First-principles data

At the DD-PBE0 on HSE06 geometries level, Sc on Si's site in diamond cubic Si (space group Fd-3m) (charge 0, spin 1/2, about Cs symmetry, nucleus: Sc with 4 Si at 2.61 to 2.67 Å, part of the defect, 2.67 Å from the atom with the most spin) (remark: sensitive to the k-mesh) shows an integrated spin magnetization in the atom's Voronoi volume of 0.176 electrons.
At the HSE06 hybrid DFT level, a pair made of a C atom occupying an O lattice site and a missing O atom in monoclinic hafnium oxide (charge -1, spin 1/2, on the O site with 4 Hf at a mean 2.20 Å and the O site with 3 Hf at a mean 2.08 Å, about C1 symmetry, nucleus: Hf with 5 O at 2.06 to 2.30 Å and 1 C at 2.09 Å, 3.43 Å from the atom with the most spin) shows an integrated spin magnetization in the atom's Voronoi volume of 0.150 electrons, a s-projected spin magnetization within the atom's PAW sphere of 0.001 electrons, an atomic p spin population ρ_p (PAW sphere) of 0.003 electrons and a N_d↑ − N_d↓ in the atom's PAW sphere of 0.071 electrons.
According to DD-PBE0 on HSE06 geometries, a missing Si atom in 4H-silicon carbide (space group P6_3mc) (4H polytype, charge -2, spin 1, on the quasi-cubic site of Si, about Cs symmetry, nucleus: Si with 4 C at 1.82 to 1.91 Å, 3.68 Å from the atom with the most spin, mean of 4 alike) (remark: not fully relaxed) has an integrated spin magnetization in the atom's Voronoi volume of 0.007 electrons.
At the HSE06 hybrid DFT level, a pair made of a Ge atom occupying a Si lattice site and a missing Si atom in beta-silicon nitride (charge -1, spin 1/2, about C1 symmetry, nucleus: Si with 4 N at 1.69 to 1.74 Å, 1.69 Å from the atom with the most spin) shows an integrated spin magnetization in the atom's Voronoi volume of 0.011 electrons, a s-projected spin magnetization within the atom's PAW sphere of -0.003 electrons, an atomic p spin population ρ_p (PAW sphere) of -0.004 electrons and a N_d↑ − N_d↓ in the atom's PAW sphere of 0.010 electrons.
According to r²SCAN on HSE06 geometries, O on the N site in orthorhombic disilicon dinitride oxide (Si2N2O) (space group Cmc2_1) (charge -2, spin 1/2, about C1 symmetry, nucleus: Si with 1 O at 1.71 Å and 2 N at 1.78 to 1.82 Å, 2.58 Å from the atom with the most spin) (remark: this charge is never the stable one) has an integrated spin magnetization in the atom's Voronoi volume of 0.173 electrons.
At the DD-PBE0 on HSE06 geometries level, a pair made of a missing Ge atom and interstitial F in zinc-blende SiGe (space group F-43m) (an ordered alloy, charge -1, spin 1, about Cs symmetry, nucleus: Si with 4 Ge at 2.40 to 2.41 Å, 2.41 Å from the atom with the most spin, mean of 2 alike) shows an integrated spin magnetization in the atom's Voronoi volume of 0.053 electrons.
At the PBEsol on HSE06 geometries level, a pair made of a F atom occupying an O lattice site and interstitial F in cubic indium oxide (charge +1, spin 1/2, about C1 symmetry, nucleus: F with 3 In at 2.16 to 2.31 Å, 1 O at 2.39 Å and 1 F at 2.41 Å, part of the defect, 2.39 Å from the atom with the most spin) shows an integrated spin magnetization in the atom's Voronoi volume of 0.033 electrons.
According to HSE06 hybrid DFT, a vacancy of Ga in zinc-blende GaP (space group F-43m) (charge -2, spin 1/2, about C3v symmetry, nucleus: P with 4 Ga at 2.36 to 2.39 Å, 3.83 Å from the atom with the most spin, mean of 3 alike) has an integrated spin magnetization in the atom's Voronoi volume of 0.041 electrons, a s-projected spin magnetization within the atom's PAW sphere of 0.003 electrons and an atomic p spin population ρ_p (PAW sphere) of 0.024 electrons.
According to PBEsol on HSE06 geometries, a pair made of a N atom occupying an O lattice site and a missing Zn atom in B4 zinc oxide (charge 0, spin 1/2, about C1 symmetry, nucleus: Zn with 3 O at 1.96 to 2.02 Å and 1 N at 1.99 Å, 1.99 Å from the atom with the most spin) (remark: this charge is never the stable one) has an integrated spin magnetization in the atom's Voronoi volume of 0.016 electrons.
At the HSE06 hybrid DFT level, a missing Hf atom in tetragonal hafnium silicate (HfSiO4) (space group I4_1/amd) (charge +2, spin 1, about C2 symmetry, nucleus: Hf with 8 O at 2.11 to 2.29 Å, 4.23 Å from the atom with the most spin, mean of 2 alike) (remark: the state is in doubt) shows an integrated spin magnetization in the atom's Voronoi volume of 0.000 electrons.
At the HSE06 hybrid DFT level, a pair made of an Al atom occupying a Si lattice site and a B atom occupying a Si lattice site in α-quartz silica (space group P3_221) (charge -1, spin 1/2, about C1 symmetry, nucleus: Si with 4 O at 1.59 to 1.63 Å, 3.24 Å from the atom with the most spin) (remark: HSE06, which gave the structure, may spread the hole too far) shows an integrated spin magnetization in the atom's Voronoi volume of -0.001 electrons.
According to PBEsol on HSE06 geometries, a missing O atom in rutile titanium dioxide (charge +1, spin 1/2, about Cs symmetry, nucleus: Ti with 5 O at 1.75 to 1.98 Å, 2.84 Å from the atom with the most spin) (remark: the defect's images may have set the spin's place; its structure isn't quite that of the measured centre) has an integrated spin magnetization in the atom's Voronoi volume of 0.071 electrons.